bare monoclinic HfO2(-111), C atom (bonded to O and W, and to O of the surface) of intact adsorbed W(CO)6, coverage 0.76 per nm² by PBEsol ΔSCF on r2SCAN+rVV10 geometries (remark: its lab check passed, but had no case like this; less sure, as electrons probably drifted into a level that the hole pulls down) → C 1s core-level binding energy (CLBE, from the surface's pre-adsorption vacuum level, aligned to one measured peak) 292.27 eV
first intermediate in the aqueous cleavage of the Si-O bond of Si(OH)F2-OSi(OH)3 (a cluster model of SiO2) by HO2⁻ (keeping its O-O bond), 3 further explicit waters, etchant at 1 mol/L, associative path; at this point: adduct by B3LYP-D4/C-PCM → Si–O(leaving group) distance 1.653 Å
free-standing (101)-cut membrane of rutile-structured TiO2 (P42/mnm) comprising 6 cationic layers, p(2×1), 1 × (3 O → 2 N) per face per 50 Å² cell by r2SCAN+rVV10 (remark: not checked against measurements) → mean interplanar spacing of cation planes 1 and 2 over both film surfaces, indexed from each surface inwards 2.391 Å, mean interplanar spacing of cation planes 2 and 3 over both film surfaces, indexed from each surface inwards 2.428 Å, mean interplanar spacing of cation planes 3 and 4 over both film surfaces, indexed from each surface inwards 2.534 Å
cubic diamond (carbon), substitutional molybdenum dopant, charge 0, spin 1, about Td symmetry, nucleus: C with 4 C at 1.54 Å, 3.57 Å from the atom with the most spin, mean of 6 alike by DFT-HSE06 → carbon-13 contact hyperfine coupling 0.03 MHz, axial component b of the carbon-13 hyperfine tensor (A∥ = a + 2b) 0.45 MHz, Voronoi spin population of the atom 0.000 electrons
hexagonal niobium disilicide (space group P6222), C40 crystal, stretched in the [10-10] direction, cell otherwise free to relax by DFT-r2SCAN → separation of the niobium–silicon neighbours most extended by the load at 12.5% applied tensile strain 3.269 Å, separation of the niobium–silicon neighbours most extended by the load at 15% applied tensile strain 3.385 Å, separation of the niobium–silicon neighbours most extended by the load at 17.5% applied tensile strain 3.507 Å, separation of the niobium–silicon neighbours most extended by the load at 20% applied tensile strain 3.686 Å
clean Pt(111), O atom (in OH; bonded to H, and to Pt of the surface; accepting an H bond from O) of reacted H2O2 (split into 2 × OH (on Pt)), coverage 0.94 × 10¹⁴ cm⁻² by PBEsol ΔSCF on r2SCAN+rVV10 geometries (remark: other products may be lower) → O 1s BE (vs. EF, one-point calibration to experiment) 530.04 eV
bixbyite diindium trioxide (space group Ia-3), complex of a titanium dopant on an indium site and a silicon dopant on an indium site, defect charge +2, C1 point symmetry by DFT-r2SCAN → mean Si–O distance (defect Si to 4 O neighbours) 1.690 Å, total magnetic moment (spin contribution) 0 Bohr magnetons
gallium zinc oxide (amorphous, 5 Ga per 1 Zn), O atom (neighbours Ga at 1.79 Å (which has 4 O), Zn at 1.94 Å (5 O), Ga at 1.97 Å (6 O)), pristine structure from quench run 3, 1 eV line broadening, absolute energy scale set by the measured peak of ZnO by LAK with a full core hole on r2SCAN geometries (remark: such values missed their lab check; a learned potential made the glass) → leading-edge position of the O K-edge XAS at σ_abs = 0.25 Mb 531.87 eV, intensity-weighted mean energy of the O K-edge absorption (528–548 eV) 538.87 eV, E_peak (O K-edge XAS, peak 1 of 5) 535.2 eV, photon energy of O K-edge absorption peak 2 of 5 537.5 eV, O K-edge absorption peak energy (3rd of 5 peaks) 540.1 eV, E_peak (O K-edge XAS, peak 4 of 5) 542.1 eV
wurtzite AlN (space group P63mc), S on N's site next to a vacancy of N, charge -1, spin 1/2, about C1 symmetry, nucleus: S with 4 Al at 2.21 to 2.33 Å, part of the defect, 3.46 Å from the atom with the most spin by DFT-HSE06 → Voronoi spin population of the atom 0.012 electrons, d contribution to the site's PAW-sphere spin magnetisation 0.002 electrons
RhCl3* → RhCl2* + Cl* on Rh(111) precovered with 9.9 Si/nm², slab cell with a surface area of 1.01 nm² by RPBE//rev-vdW-DF2 → apparent activation energy relative to the gas-phase reactant -5.12 eV
NH3* on Ru(10-15) at an EtCp precoverage of 1.8 nm⁻², slab cell with a surface area of 1.69 nm² by optB88-vdW//rev-vdW-DF2 (remark: the same calculation in rev-vdW-DF2 missed its lab check on clean surfaces; the clean surface's cell may differ in width) → change in E_ads with respect to the pristine surface (positive = less strongly bound) 0.31 eV
orthorhombic (oIII, Pca2_1) ZrO2 with 1.56% of its oxygen sites left vacant without charge compensation, biaxially strained (+2%) (111) film, Zr32O63 cell, single-domain reversal with the polar and non-polar spacer layers swapping roles by DFT-PBEsol (remark: the same calculation in r2SCAN+rVV10 missed its lab check; real films switch at far lower fields) → intrinsic coercive field from the maximum slope of the switching path, forward 8.1 MV/cm, Ec,int from the path's maximum slope, backward direction 6.6 MV/cm
cubic ordered ZnSe0.25S0.75 (space group P-43m), indium dopant on a zinc site, ordered phase of the alloy by DFT-r2SCAN (remark: this charge state isn't settled) → shortest In–S separation, defect charge +1 2.47 Å, indium displacement from the lattice site in the +1 charge state 0.03 Å, shortest In–S separation, defect charge 0 2.61 Å, indium displacement from the lattice site in the 0 charge state 0.31 Å
bare CoSi2(111), ending in a Si-Co-Si trilayer, O atom (bonded to Ru, and to Si of the surface; one of 4 alike) of intact adsorbed RuO4, coverage 0.91 per nm² by RPBE ΔSCF on r2SCAN+rVV10 geometries (remark: its lab check passed, but had no case like this; partly dissociated, with a bond stretched by over 18%; may be in another magnetic state; at best metastable, as a reacted form is lower; a bond of the surface opens) → O 1s BE (vs. EF, one-point calibration to experiment) 529.10 eV
indium zinc oxide (amorphous, 1 In per 5 Zn), Zn atom (bonded to 4 O; 3.32 Å from the defect) at an O vacancy (charge +2; the missing O was bonded to 4 Zn; nearest metals Zn at 1.9 Å, Zn at 2.0 Å, Zn at 2.1 Å, Zn at 2.9 Å and Zn at 3.3 Å) by HSE06 on r2SCAN geometries (remark: such values missed their lab check; a learned potential made the glass) → zinc-67 quadrupolar coupling C_Q -27.7 MHz
the aqueous cleavage of the Si-C bond of Si(OH)F2-CH3 (a cluster model of a low-k organosilicate) by F⁻ with NH4⁺, 3 further explicit waters, etchant at 1 mol/L, its parts already together, associative path by PBE0-D3(BJ)/SMD//B3LYP-D4 (remark: this method missed its lab check) → largest free energy barrier at 25 °C measured from the reactants or any preceding minimum 153.0 kJ mol⁻¹, per-bond log10 TST rate (rate in s⁻¹) for 1 M preassociated etchant at T = 25 °C -14.0
cubic aluminium arsenide (space group F-43m), PKA on the Al sublattice, 17.2 eV transferred to an atom coordinated to 4 As, single event, 144 atoms per cell, 0 K, initial momentum along [1 1 0.17], 28° off the direction to a bonded atom, Al lying 4.0 Å downrange at a lateral offset of 0.5 Å by r2SCAN molecular dynamics → ΔE_pot at 4.09 fs (relative to the pristine crystal) 1.23 eV, ΔE_pot at 5.14 fs (relative to the pristine crystal) 2.03 eV, ΔE_pot at 7.34 fs (relative to the pristine crystal) 4.36 eV, ΔE_pot at 11.14 fs (relative to the pristine crystal) 8.06 eV, ΔE_pot at 17.21 fs (relative to the pristine crystal) 5.16 eV, ΔE_pot at 24.36 fs (relative to the pristine crystal) 4.13 eV
indium zinc oxide (amorphous, 5 In per 1 Zn), In atom (bonded to 5 O; 3.36 Å from the defect) at interstitial H (charge -1; as a hydroxyl; nearest metals In at 2.6 Å, In at 3.0 Å, In at 3.0 Å, In at 3.3 Å and In at 3.3 Å) by DFT-r2SCAN (remark: such values missed their lab check, which had only other elements; a learned potential made the glass; the structure isn't a minimum in HSE06; it may ionize in a larger cell; metals trap two of the electrons, and in HSE06 such forms are almost never as stable as charge +1; includes a lasting rearrangement of the glass; the sign means little, as η is near 1) → ¹¹⁵In NMR quadrupolar coupling parameter C_Q 228 MHz, EFG tensor asymmetry 0.98
O-site N dopant in amorphous InGaZnO (In/Ga/Zn = 2/3/1) by DD-PBE0 (remark: a learned potential made the glass; not checked against measurements, and a related check on crystals missed; a single hole may be bound too weakly) → SD of the effective U over sites 0.74 eV
alpha-NbO2 (space group I41/a), Si on O's site, on the 16f site with 3 Nb neighbours at a mean 2.04 Å by DFT-HSE06 (remark: this charge state isn't settled) → shortest Si–O separation, defect charge 0 1.77 Å, silicon displacement from the lattice site in the 0 charge state 1.33 Å
indium gallium oxide (amorphous, 2 In per 1 Ga), O atom (bonded to 1 In and 2 Ga; to 3 In and 1 Ga without the defect; 2.45 Å from the defect) at an O vacancy with one H 2.6 Å away (charge -1; as H on metal; the missing O was bonded to 3 In and 1 Ga; the metals nearest to the vacant site are In at 1.7 Å, Ga at 2.2 Å, In at 2.2 Å, Ga at 2.5 Å and Ga at 3.5 Å) by LAK on r2SCAN geometries (remark: such values missed their lab check; a learned potential made the glass; metals trap two of the electrons, and in HSE06 such forms are almost never as stable as charge +1) → C_Q (e²qQ/h) of ¹⁷O -5.58 MHz
GeSe2 (amorphous), reaction Se-Se + H2S → Se-SH + H-Se of one molecule with one Se-Se bond, at one 2.36 Å bond picked as typical, with the attacked Se bonded to 1 Ge and 1 Se, and the leaving Se to 1 Se and 1 Ge at an angle of 101° to the bond by PBE0-D3(BJ) on r2SCAN+rVV10 geometries (remark: the same calculation in r2SCAN+rVV10 missed its lab check on reaction energies; a learned potential made the glass) → ΔE_rxn (vs. free molecule + empty glass, negative = favourable) 0.11 eV
amorphous oxide with a metal composition of In:Ga:Zn = 4:1:1, Zn atom (bonded to 5 O at 1.91 to 2.37 Å), quenched sample no. 5, free of defects by HSE06 on r2SCAN geometries (remark: such values missed their lab check; a learned potential made the glass) → zinc-67 quadrupolar coupling C_Q -22.6 MHz
O_i point defect near the interface of a-Al2O3 on a-SiO2, at a depth of 0.1 Å in amorphous SiO2 from interface 2, bonded to 1 Al + 1 O for q = +1 and to 3 Al for q = -2 by DFT-HSE06 (remark: one site in one model; a metastable level; this method missed its lab check) → -1/-2 CTL referenced to the VBM of amorphous SiO2 1.72 eV, EC − Et (-1/-2, a-SiO2) 5.76 eV
reaction Ni(CH2CHCH2)(Cp)* + O* → Ni(Cp)* + CH2CHCH2O* on Ni(111) by optB88-vdW//rev-vdW-DF2 (remark: the same calculation in rev-vdW-DF2 missed its lab check; the path may rise further; only an estimate, as no saddle converged) → energy barrier measured from the isolated adsorbed reactants 0.40 eV
bare C54-TiSi2(001), surface Ti atom (bonded to 6 Si, and to C of the adsorbate; 0.1 Å above the adsorbate-free surface's top heavy atom) beside reacted Mo(CO)6 (split into C6MoO5 (on Si and Ti) and O (on Si and Ti)), coverage 0.64 per nm² by RPBE ΔSCF on r2SCAN+rVV10 geometries (remark: its lab check passed, but had no case like this; the thin slab distorts; the surface is metastable, as it has a lower form; its calibration, in a metal, may not carry over; other products may be lower) → Ti 2p3/2 BE (vs. EF, one-point calibration to experiment) 454.04 eV
an extra Sb atom in phosphosilicate glass with one P to eight Si, charge 0, mean over cells' lowest sites by HSE06 on r2SCAN geometries (remark: not checked against measurements; the glass is a bond-switching model) → solution energy relative to a free antimony atom 0.37 eV
gaseous HfF2I2 by ωB97X-D3(BJ) → molecular dipole moment 0.47 D
β-Si3N4(0001) passivated by 6.0 NH2 and 6.0 NH per nm², etch step (*N)2(*NH)Si(NH2) + HF(g) + HF(g) → (*N)(*NH)SiF(NH2) + *NH + HF(g) (HF breaking the Si-N back bond (to *N), with a second HF as the proton's relay), 1.50 nm² slab cell by r2SCAN+rVV10 (remark: a proton is already shared or passed in the adsorbed state) → zero-point-energy correction to the reactant co-adsorption energy before reaction 0.17 eV
surface reaction NiCl2_ad → NiCl_ad + Cl_ad on Si-terminated NiSi2(111) in the presence of 7.8 coadsorbed H per nm², slab cell with a surface area of 1.15 nm² by harmonic transition-state theory on rev-vdW-DF2 (remark: this method missed its lab check on clean surfaces' barriers; the layer rearranges into a higher form than its reference, and a lower one may exist) → log10 γ (reaction probability per gas-phase collision with the surface, no blocking by the layer, 300 °C) 0.0
clean c-TaN(100) with a distorted structure, surface Ta atom (bonded to 5 N, and to S of the adsorbate; 0.7 Å below the adsorbate-free surface's top heavy atom) beside intact adsorbed H2S, coverage 0.65 × 10¹⁴ cm⁻² by RPBE ΔSCF on r2SCAN+rVV10 geometries (remark: its lab check passed, but had no case like this; the thin slab distorts; the surface is metastable, as it has a lower form; the slab is probably too thin, so it may be 0.4 eV off; its calibration, in a metal, may not carry over; at best metastable, as a reacted form is lower) → Ta 4f7/2 BE (vs. EF, one-point calibration to experiment) 23.75 eV
reaction Al(acac)Cl* → Al(acac)* + Cl* on Al-terminated NiAl(100), acac: acetylacetonate by harmonic transition-state theory on r2SCAN+rVV10//rev-vdW-DF2 (remark: the same calculation in rev-vdW-DF2 missed its lab check on barriers; an earlier saddle may be higher) → base-10 logarithm of the forward reaction rate constant in s⁻¹ at 200 °C 4.3, base-10 logarithm of the forward reaction rate constant in s⁻¹ at 300 °C 5.9, base-10 logarithm of the forward reaction rate constant in s⁻¹ at 400 °C 6.9, log10 of the reverse rate constant in s⁻¹ at 300 °C, per site at unit coverages 10.5